With optB88-vdW, we obtain for ScGa2AlN4 (P-4m2) (remark: without LO-TO splitting) a highest phonon wavenumber at q = 0 (without LO–TO splitting) of 737 1/cm.
Calculations on GeBi2Te4 (R-3m) with r²SCAN+rVV10 yield a lowest zone-center optical phonon frequency (negative if imaginary) of 29.88 1/cm.
Calculations on Ti2IrCu5 intermetallic (C222) with r2SCAN yield an EPC constant λ of 0.154 and an electron mean free path λ (300 K) of 8.881 nm.
With r2SCAN, we obtain for Cl4 La4 S3 Se1 (Pm) a direction-averaged hole mass m_h (harmonic mean) of 0.801 m_0, a Γ-point frequency of the computational cell's topmost phonon branch of 262.6 1/cm and an energy of mixing ΔE_mix (reference states: LaSeCl and LaSCl, both in space group Pnma) of 3.429 meV atom⁻¹.
Calculations on As1 B3 N2 (I-4m2) (at 2.5 GPa) with HSE06 yield a calculated band-gap energy of 1.72 eV.
Calculations on the manganese titanium fluoride MnTiF6 (Fm-3m) (+2% uniaxial strain along [111], other dimensions held) with PBEsol+U yield a largest on-site spin moment of 4.275 μB, a strain energy of 1.673 meV atom⁻¹ and a tension-positive uniaxial stress of 1.779 GPa.
Calculations on Na1 Rh1 S1 Se1 (R3m) with PBEsol yield a m_e* of 0.29 m_0.
Calculations on RuCuNiAl3 (P3m1) with PBEsol yield a ρλ perpendicular to the c-axis of 9.423 10⁻¹⁶ Ω m², a c-axis resistivity–mean free path product of 9.691 10⁻¹⁶ Ω m², an isotropic Poisson ratio (VRH) of 0.365, a longitudinal sound speed in the polycrystalline material of 6.009 km s⁻¹, a transverse elastic wave velocity in the polycrystal of 2.773 km s⁻¹ and a θ_D from the mean sound velocity of 399.4 K.
With SevenNet-l3i5 (machine-learned potential), we obtain for MgZr4Zn intermetallic (P4/mmm) a B_0 of 77 GPa.
Calculations on Cd4 S2 Se1 Te1 (P-4m2) with Stillinger-Weber (force field) yield a B_0 of 53 GPa.
With LDA, we obtain for the zirconium telluride ZrTe2 (R-3m) (-1% biaxial strain in the (0001) plane) a lowest zone-center optical phonon frequency (negative if imaginary) of 100.3 1/cm.
With OFR2, we obtain for AuSn (I4/mmm) an average DOS within approximately ±0.4 eV of the Fermi level of 0.449 states/eV per atom.
Calculations on V3Zn intermetallic (Pm-3n) with PBEsol yield an average DOS within approximately ±0.2 eV of the Fermi level of 1.851 states/eV per atom, a polycrystalline shear modulus in the Voigt-Reuss-Hill approximation of 41.28 GPa, an isotropic Young's modulus in the Voigt–Reuss–Hill (VRH) scheme of 115.1 GPa, a second-order elastic constant C11 of 277.1 GPa, a second-order elastic constant C12 of 134.0 GPa and a second-order elastic constant C44 of 28.08 GPa.
Calculations on N1 O1 Ti4 (P2/m) with PBEsol yield an avg. NN distance at the N site (6 neighbors) of 2.071 angstrom.
Calculations on Cu3Ag (I4/mmm) (on the lattice of Cu3In) with r2SCAN yield a ρλ perpendicular to the c-axis of 7.493 10⁻¹⁶ Ω m² and a c-axis resistivity–mean free path product of 7.524 10⁻¹⁶ Ω m².
Calculations on Cs2 F1 O3 Sb1 (I4mm) with PBEsol+D3 yield a second-order elastic constant C33 of 68.03 GPa, a second-order elastic constant C44 of 8.60 GPa, an isotropic Poisson ratio (VRH) of 0.314, a longitudinal sound speed in the polycrystalline material of 3.868 km s⁻¹, a transverse elastic wave velocity in the polycrystal of 2.014 km s⁻¹ and a θ_D from the mean sound velocity of 256.9 K.
With r2SCAN, we obtain for Ag1 Cu2 P1 Se4 (I-42m) (remark: without LO-TO splitting) a highest phonon wavenumber at q = 0 (without LO–TO splitting) of 364 1/cm.
With r2SCAN, we obtain for LaCo2Sn2B (P4/mmm) a ρ of 7.814 g/cm^3, a mean NN distance of 2.420 angstrom, a lattice parameter a of 4.081 angstrom, a unit-cell edge length c of 6.445 angstrom and an avg. NN distance at the Sn site (4 neighbors) of 2.590 angstrom.
With r2SCAN, we obtain for Hf1 O7 Si2 V1 (C2) (remark: without LO-TO splitting) a highest phonon wavenumber at q = 0 (without LO–TO splitting) of 1191 1/cm.
With r2SCAN, we obtain for hexagonal WC (P-6m2) (-3% biaxial strain in the (11-20) plane) a lattice parameter a of 2.861 angstrom, a unit-cell edge length c of 2.751 angstrom, a ρ of 16.28 g/cm^3, a mean NN distance of 2.148 angstrom, a smallest first-neighbour distance of carbon of 2.148 angstrom and a longest C bond length in the first coordination shell of 2.175 angstrom. Experimentally, unstrained WC (P-6m2) has a density of 15.6 g/cm³ (ceramic, hot-pressed). Experimentally, unstrained WC (hexagonal, P-6m2) has a = 2.907, c = 2.837 Å.
Calculations on the barium aluminum oxide Ba2Al2O5 (C2/m) with SevenNet-l3i5 (machine-learned potential) yield a B_0 of 100 GPa.
With PBEsol, we obtain for LaCu (Cmcm) an electron-phonon resistivity at 300 K of 69.4 μΩ cm.
Calculations on EuNi3 intermetallic (R-3m) with PBEsol+U yield an average DOS within approximately ±0.2 eV of the Fermi level of 1.047 states/eV per atom, a Fermi-surface average of v_F of 2.490 10⁵ m/s, a spin polarization P close to the Fermi level of 15.99 % and a largest on-site spin moment of 6.744 μB.
Calculations on Al1 Li1 O8 Te2 (C2/m) with r2SCAN yield an E_f of -1.51 eV atom⁻¹.